crystal & symmetry & theory & result \\
\hline
SrThP2S8 & P4_2/mbc & r2SCAN with spin–orbit coupling & spin-splitting energy ΔE (VB) 0.00 meV; spin-splitting coefficient α_VB 0.00 eV Å; conduction-band spin splitting 0.00 meV; spin-splitting strength α in the conduction band 0.00 eV Å \\
RaGaSnH & P3m1 & r2SCAN with spin–orbit coupling & spin-splitting energy ΔE (VB) 0.00 meV; conduction-band spin splitting 0.00 meV; spin-splitting strength α in the conduction band 0.28 eV Å \\
PbHg2O4 & C2/m & r2SCAN with spin–orbit coupling & spin-splitting energy ΔE (VB) 0.00 meV; spin-splitting coefficient α_VB 0.00 eV Å; conduction-band spin splitting 0.00 meV; spin-splitting strength α in the conduction band 0.00 eV Å \\
(NH4)2C4N12 & C2/m & r2SCAN with spin–orbit coupling & spin-splitting energy ΔE (VB) 0.00 meV; spin-splitting coefficient α_VB 0.00 eV Å; conduction-band spin splitting 0.00 meV; spin-splitting strength α in the conduction band 0.00 eV Å \\